formula; space group; case; theory; ionization potential [eV]; experiment
SbO(SO₄); No. 2; (001) slab, top layer half a layer of Sb, then O, from the bulk band edges; hybrid DFT (HSE06); 7.41; -
ScAs₃S₆ (10-1) surface; No. 11; top layer As, then S and S, from the bulk band edges; hybrid DFT (HSE06); 5.39; -
Gd₂Si₂O₇ (100) surface; No. 62; top layer Si, then 2 O, from the bulk band edges; hybrid DFT (HSE06); 7.64; -
RbY₃F₁₀ (110) surface; No. 225; top layer F (out of 5 F), then 2 F, 2 Y, 4 F (out of 5 F) and Rb₂Y₂F₆, from the bulk band edges; DFT (r2SCAN); 7.93; -
LiIO₃ (110) surface; No. 33; top layer O, then I and O, from the bulk band edges; hybrid DFT (HSE06); 6.70; -
pyrite-type FeSe₂ (100) surface; -; top layer Se, then Fe, from the bulk band edges; hybrid DFT (HSE06); 6.01; -
SrInF₅ (110) surface; No. 15; top layer F, then F and Sr, from the bulk band edges; DFT (r2SCAN); 9.08; -
RbScCr₂O₈ (10-12) surface; No. 164; top layer O, then O and CrO₂, from the bulk band edges; DFT (r2SCAN); 7.93; -
zinc-blende ZnO (100) surface; -; top layer half a layer of Zn, then O, from the bulk band edges; hybrid DFT (HSE06); 6.06; ZnO (P63mc): ionisation energy = 7.82 eV (photothreshold)
BaAgScTe₃ (001) surface; No. 11; top layer Te, then Te and Sc, from the bulk band edges; r²SCAN+rVV10; 5.08; -
GdMoO₄ (100) surface; No. 141; top layer O, then GdMoO₂, from the bulk band edges; r²SCAN+U; 4.85; -
KNb₃O₈ (010) surface; No. 63; top layer K, then 2 O, from the bulk band edges; hybrid DFT (HSE06); 6.73; -
La₂OSe₂ (100) surface; No. 62; top layer Se, then La, from the bulk band edges; hybrid DFT (HSE06); 4.99; -
C₁₀H₁₄CdN₄O₄ (021) surface; No. 2; top layer N, then H, from the bulk band edges; hybrid DFT (HSE06); 7.32; -
C₁₂H₈FeN₁₀ (001) surface; No. 12; top layer H, then N, from the bulk band edges; r²SCAN+rVV10; 4.70; -
BaAg₂O₂ (001) surface; No. 141; top layer half a layer of Ag, then O, from the bulk band edges; DFT (r2SCAN); 4.10; -
Ag₂CuF₄ (111) surface; No. 65; top layer half a layer of Ag, then F, from the bulk band edges; DFT (r2SCAN); 6.27; -
BaZn(CO3)F2; P63/m; (10-10) surface, ending in half a plane of Ba over O, from the bulk band edges; hybrid DFT (HSE06); 7.23; -
RbO3; P21/c; (001) surface, ending in O over O and Rb, from the bulk band edges; hybrid DFT (HSE06); 6.41; -
GeSi₃ (001) surface; No. 115; top layer Ge, then Si, from the bulk band edges; DFT (r2SCAN); 4.93; -
FeV₂O₄ (101) surface; No. 88; top layer half a layer of V, then Fe, from the bulk band edges; r²SCAN+U; 3.63; -
La₄CuO₇ (010) surface; No. 12; top layer La₄CuO₇, then La₄CuO₇, from the bulk band edges; DFT (r2SCAN); 3.77; -
KPb₂Br₅ (001) surface; No. 140; top layer half a layer of K, then 2 Br, from the bulk band edges; hybrid DFT (HSE06); 6.12; -
Sr₃Al₃NbSi₂O₁₄ (10-10) surface; No. 150; top layer O, then Sr, from the bulk band edges; DFT (r2SCAN); 7.09; -
CaMg₂Sb₂ (10-12) surface; No. 164; top layer Sb, then Mg, from the bulk band edges; hybrid DFT (HSE06); 4.53; -
NaOH; P21/m; (11-1) surface, ending in O over NaH, from the bulk band edges; r²SCAN+rVV10; 4.10; -
cubic perovskite LaAlO₃ (110) surface; -; top layer half a layer of O, then LaAlO, from the bulk band edges; hybrid DFT (HSE06); 7.38; -
BaSrLaBiO₆ (001) surface; No. 2; top layer O, then O and LaBi, from the bulk band edges; hybrid DFT (HSE06); 5.79; -
AlCrTaO₆ (110) surface; No. 102; top layer 3 O, then Al₂Cr₂Ta₂O₆, from the bulk band edges; DFT (r2SCAN); 6.66; -
Sc2GeO5; C2/c; (100) surface, ending in O over ScO, GeO, ScO, O, O, ScO, GeO, ScO, O, O and ScO, from the bulk band edges; DFT (r2SCAN); 6.90; -
NaCl-type NaH (210) surface; -; top layer NaH, then NaH, from the bulk band edges; DFT (r2SCAN); 4.63; -
SrCu₂O₃ (111) surface; No. 65; top layer O, then Cu, from the bulk band edges; hybrid DFT (HSE06); 5.43; -